Computed values

r2SCAN with HSE06 band edges run on KMgP3O9 (space group P-6c2), K vacancy (remark: further charges may be stable) finished: acceptor level (0/1-) above E_v = 1.63 eV, acceptor level (0/1-) below E_c = 5.38 eV